Simulation summary

hybrid DFT (HSE06) predicts that the (110) surface of BaPdZn2 (Cmcm) (11.8 Å film) has a theoretical band gap of 0.0 eV.

hybrid DFT (HSE06) gives a neutral Na-on-Hg antisite in CsNaHgTe2 (I-4m2) (45-atom cell) a theoretical widest gap near the Fermi level of 1.217 eV and a theoretical gap between filled and empty levels of 0.000 eV.

DFT (PBEsol) predicts that the Mn3Co2 (100) surface (C2/m) (slab thickness = 8.2 Å) (remark: doubtful) has a mean distance to the nearest neighbour of 2.333 Å, a distance between the film's outermost nuclei of 7.405 Å and a shortest distance between two atoms of 2.302 Å.

r²SCAN+rVV10 gives the ordered AgTe0.5S0.5 (100) surface (Cmc21) (slab thickness = 6.7 Å) an ionization potential of 4.9 eV.

DFT (r2SCAN) gives ordered Ga0.75Al0.25P0.5As0.5 (Cmm2) a lattice constant a of 7.864 Å, a lattice constant b of 7.866 Å and a lattice constant c of 5.566 Å.

r²SCAN+D3(BJ) predicts that CuSnO2 (P4mm) has a density of 5.596 g/cm³, a mean distance to the nearest neighbour of 2.003 Å, a mean distance from Sn to its 4 nearest neighbours of 2.230 Å and a mean distance from Cu to its 4 nearest neighbours of 1.927 Å.

rVV10 predicts that a two-dimensional crystal of PbMnBr4 (P2/m) (2-layer-thick film) has an ionization potential of 6.3 eV.

DFT (PBEsol) gives a neutral Si vacancy defect (VSi) in a sheet of silicon monosulfide (SiS) (48-atom cell, Si-rich growth conditions) a formation energy of 1.3 eV.